Calculated properties

EtOH adsorbed on bare monoclinic HfO2(-111), 0.76 intact molecules per nm² / r2SCAN+rVV10 / E_def(surface) 0.50 eV / adsorbate preparation energy 0.24 eV / interaction energy between the deformed adsorbate and the deformed surface -2.36 eV / nonlocal correlation contribution to the adsorption energy (dispersion) -0.30 eV
Zr(NEtMe)4 adsorbed on Si(111), with one H on each top Si atom, coverage 0.65 per nm², intact / r2SCAN+rVV10 / E_def(surface) 0.01 eV / adsorbate preparation energy 0.06 eV / interaction energy between the deformed adsorbate and the deformed surface -0.68 eV / nonlocal correlation contribution to the adsorption energy (dispersion) -0.56 eV